Simulation summary

| Formula | Symmetry | Case | Theory | Remark | Result |
|---|---|---|---|---|---|
| MnN | I4/mmm | - | PBEsol+DMFT | - | highest long-lived on-site d-electron moment in the paramagnetic (PM) phase 3.274 μB; instantaneous d-shell moment (maximum over sites) 3.529 μB |
| cation-ordered orthorhombic ZnTiN2(010) surface | - | thickness t = 6.5 Å | PBEsol+DMFT | - | highest long-lived on-site d-electron moment in the paramagnetic (PM) phase 0.015 μB; instantaneous d-shell moment (maximum over sites) 1.357 μB |
| orthorhombic Ca3MnCo2Ru3P6 | F222 | - | PBEsol+DMFT | - | highest long-lived on-site d-electron moment in the paramagnetic (PM) phase 0.325 μB; instantaneous d-shell moment (maximum over sites) 1.919 μB; mass enhancement m*/m 1.207 |
| Mn3Si | Fm-3m | Pt substituting for Si, 1 in 8 | PBEsol+DMFT | - | highest long-lived on-site d-electron moment in the paramagnetic (PM) phase 2.083 μB; instantaneous d-shell moment (maximum over sites) 2.615 μB |
| tetragonal BaCrS2 | P4/nmm | Y_Ba, site fraction 1/8 | PBEsol+DMFT | - | highest long-lived on-site d-electron moment in the paramagnetic (PM) phase 4.491 μB; instantaneous d-shell moment (maximum over sites) 4.551 μB |
| cubic Co | Fm-3m | Hf_Co, site fraction 1/27 | PBEsol+DMFT | - | highest long-lived on-site d-electron moment in the paramagnetic (PM) phase 0.862 μB; instantaneous d-shell moment (maximum over sites) 1.657 μB |
| rhombohedral Fe7Pt6 | R-3m | - | PBEsol+DMFT | - | highest long-lived on-site d-electron moment in the paramagnetic (PM) phase 2.183 μB; instantaneous d-shell moment (maximum over sites) 2.570 μB |
| rock-salt CrN | Fm-3m | - | PBEsol+DMFT | not the ground state | highest long-lived on-site d-electron moment in the paramagnetic (PM) phase 2.783 μB; instantaneous d-shell moment (maximum over sites) 3.003 μB |
| rhombohedral Tl2MnSnCl6(11-20) surface | R-3 | thickness t = 7.4 Å | PBEsol+DMFT | not the ground state | highest long-lived on-site d-electron moment in the paramagnetic (PM) phase 4.846 μB; instantaneous d-shell moment (maximum over sites) 4.862 μB |
| cubic RhCo3N | Pm-3m | O_N, site fraction 1/8 | PBEsol+DMFT | - | highest long-lived on-site d-electron moment in the paramagnetic (PM) phase 0.904 μB; instantaneous d-shell moment (maximum over sites) 1.656 μB |
| cubic Mn2CoAl | F-43m | Na_Mn (next to 4 Co and 4 Mn), site fraction 1/16 | PBEsol+DMFT | - | highest long-lived on-site d-electron moment in the paramagnetic (PM) phase 3.267 μB; instantaneous d-shell moment (maximum over sites) 3.495 μB |
| rhombohedral V2S3(11-20) surface | R-3c | thickness t = 8.4 Å | PBEsol+DMFT | - | highest long-lived on-site d-electron moment in the paramagnetic (PM) phase 1.873 μB; instantaneous d-shell moment (maximum over sites) 2.403 μB |
| hexagonal CrSnO2 | P63/mmc | neutral V_Sn, 32-atom supercell | PBEsol+DMFT | - | highest long-lived on-site d-electron moment in the paramagnetic (PM) phase 2.942 μB; instantaneous d-shell moment (maximum over sites) 3.083 μB |
| Ni5InP | P4/mmm | neutral In vacancy, 28-atom cell | PBEsol+DMFT | - | highest long-lived on-site d-electron moment in the paramagnetic (PM) phase 0.194 μB; instantaneous d-shell moment (maximum over sites) 1.002 μB |
| tetragonal Co2NiAg | P4/mmm | Al_Ni, site fraction 1/8 | PBEsol+DMFT | - | highest long-lived on-site d-electron moment in the paramagnetic (PM) phase 1.562 μB; instantaneous d-shell moment (maximum over sites) 1.838 μB |
| tetragonal MnCoGa2 | I4/mmm | Sn_Ga, site fraction 1/16 | PBEsol+DMFT | - | highest long-lived on-site d-electron moment in the paramagnetic (PM) phase 2.608 μB; instantaneous d-shell moment (maximum over sites) 2.958 μB |
| trigonal FeNiAs | P31m | - | PBEsol+DMFT | not the ground state | highest long-lived on-site d-electron moment in the paramagnetic (PM) phase 1.763 μB; instantaneous d-shell moment (maximum over sites) 2.328 μB |
| orthorhombic CrCo2Ge | Cmmm | - | PBEsol+DMFT | - | highest long-lived on-site d-electron moment in the paramagnetic (PM) phase 2.941 μB; instantaneous d-shell moment (maximum over sites) 3.315 μB |
| monoclinic ScVP2O8 | C2/m | - | PBEsol+DMFT | - | highest long-lived on-site d-electron moment in the paramagnetic (PM) phase 1.974 μB; instantaneous d-shell moment (maximum over sites) 2.156 μB |
| alpha-FeSi2 | - | As_Fe, site fraction 1/8 | PBEsol+DMFT | - | highest long-lived on-site d-electron moment in the paramagnetic (PM) phase 0.500 μB; instantaneous d-shell moment (maximum over sites) 1.654 μB |
| rhombohedral KTiS2(11-20) surface | R3m | thickness t = 3.5 Å | PBEsol+DMFT | doubtful: the cell's symmetry or starting geometry may have kept it from a lower structure | highest long-lived on-site d-electron moment in the paramagnetic (PM) phase 0.735 μB |
| orthorhombic Sr2Mn4SiGe3 | Amm2 | - | PBEsol+DMFT | - | highest long-lived on-site d-electron moment in the paramagnetic (PM) phase 3.399 μB; instantaneous d-shell moment (maximum over sites) 3.575 μB |
| tetragonal CrRu5Al4(110) surface | P4/mmm | thickness t = 8.4 Å | PBEsol+DMFT | - | highest long-lived on-site d-electron moment in the paramagnetic (PM) phase 2.660 μB; instantaneous d-shell moment (maximum over sites) 3.168 μB |
| rosiaite-type MnSb2O6 | - | - | PBEsol+DMFT | - | highest long-lived on-site d-electron moment in the paramagnetic (PM) phase 4.876 μB; instantaneous d-shell moment (maximum over sites) 4.888 μB |